Computed values

ReWMoNbSe8 (No. 25)
functional: SCAN
remark: doubtful: it includes the strain energy of another functional's geometry
formation energy: -0.56 eV/atom

Pt4K2SeS5 (No. 8)
functional: GGA-PBEsol
formation energy: -0.70 eV/atom